Simulation summary

| Crystal | Space group | Method | ħω_p (intraband, unscreened) [eV] | Smallest eigenvalue of the unscreened plasma frequency tensor [eV] | Lowest plasmon energy ħω_pl [eV] | −ε1/ε2 at 633 nm | Solar absorptance αs (opaque) [%] | Visible light transmission (VLT) through a 10 nm film [%] |
|---|---|---|---|---|---|---|---|---|
| Sc4Rh2Ag | #166 | r2SCAN | 3.93 | 3.83 | 10.79 | 0.27 | 47 | 37 |
| LaRhPd | #74 | r2SCAN | 3.53 | 3.42 | 10.24 | 0.14 | 41 | 22 |